Simulation summary

hexagonal lanthanum oxide, B interstitial migration, path: the lowest for long-range travel within one plane, charge -1
functional: r2SCAN meta-GGA
remark: a change of spin could lower the barrier; not checked against measurements
migration energy barrier: 1.57 eV

amorphous oxide with a metal composition of In:Ga:Zn = 1:3:2, H on metal at interstitial H (charge -1)
functional: LAK on r2SCAN geometries
remark: such values missed their lab check, which had only other elements; a learned potential made the glass; some sites aren't minima in HSE06; some sites include a lasting rearrangement of the glass; most sites probably have a lower form
arithmetic mean of the ²H C_Q magnitudes at 31 sites: 0.061 MHz
lowest absolute value of C_Q(²H) across 31 sites: 0.024 MHz
highest absolute value of C_Q(²H) across 31 sites: 0.105 MHz
variability (1 SD) in the magnitude of the ²H QCC (C_Q) across 31 sites: 0.020 MHz
size of the quadrupole coupling C_Q of ²H, mean over the 5 sites where it's bonded to 1 Ga: 0.078 MHz
magnitude of the ²H quadrupole coupling constant C_Q (e²qQ/h), mean of 6 sites bonded to 1 Ga and 1 Zn: 0.069 MHz

hydroxylated m-HfO2(-111) with terminal and bridging OH coverages of 2.3 and 2.3 nm⁻², surface Hf atom (bonded to 6 O, and to O of the adsorbate; 1.6 Å below the adsorbate-free surface's top heavy atom) beside the adsorbed product of the step Ru(dmbd)(CO)3 → Ru(dmbd)(CO)2* + CO (dmbd = 2,3-dimethylbutadiene), coverage 0.76 × 10¹⁴ cm⁻²
functional: PBEsol ΔSCF on r2SCAN+rVV10 geometries
remark: its lab check passed, but had no case like this; the product may have lower forms; less sure for a transition metal in a compound
Hf 4f7/2 chemical shift referenced to the substrate's own Hf 4f7/2 line: 0.27 eV

3C-SiC:Mg (F-43m, [Mg] = 3.0×10²¹ cm⁻³, 6.25% of C sites), periodic doping, neutral charge state, lattice vectors held at pristine r2SCAN values, 3m symmetry at the dopant, SOC off
functional: r2SCAN meta-GGA
remark: not checked against measurements; another form is close in energy, and other methods may prefer it
calculated average energy of the dopant-induced band in the gap above Ev: 1.52 eV
calculated lowest energy of the dopant-induced band in the gap, referenced to the top of the valence band: 1.23 eV
calculated top of the impurity band in the band gap, measured from the valence band maximum: 1.85 eV
occupancy of the in-gap impurity band: 100 %
Mg site-projected character of the impurity band (IB) within the bandgap: 4 %
fraction of the in-gap impurity band localized on the nearest neighbors of Mg: 40 %

O vacancy near the interface of HfO2/SiO2 on Si(001) (model 2), 0.3 Å into amorphous HfO2 from interface 3 (the second SiO2/HfO2 interface), site bonded to 3 Hf
functional: TASK
remark: one site in one model; shallow levels aren't counted; the defect moves or rebonds away from this site; a lower structure may be missing
stable charge state throughout the Si band gap: 2 e

(111) face of germanium capped with hydrogen atoms, reaction GeCl2(g) + H* → GeHCl2* (insertion in a surface bond) at a surface Ge atom, A = 1.25 nm² per surface cell
functional: rev-vdW-DF2//r2SCAN+rVV10
remark: not checked against measurements
adsorption energy before reaction (negative if bound): -0.47 eV
energy change on going from the separated reactants to the product: -0.83 eV

Al8SbAs7 (F-43m), interstitial N, an ordered alloy
functional: DD-RSH-CAM
remark: a lower state may be missing; this method missed its lab check
(+1/0) charge transition level above the VBM: 0.32 eV
donor ionization energy (+1/0): 1.47 eV

antipolar orthorhombic (Pbca) ZrO2 with Nd on 6.25% of the cation sites and compensating vacancies on 1.56% of the O sites, clamped to the polar phase's (111) plane at -2% biaxial strain, in its own lowest orientation, one quasi-random Zr30Nd2O63 cell
functional: HSE06 on r2SCAN+rVV10 geometries
remark: not checked against measurements
energy relative to the polar orthorhombic Pca2_1 film: 4.1 meV per formula unit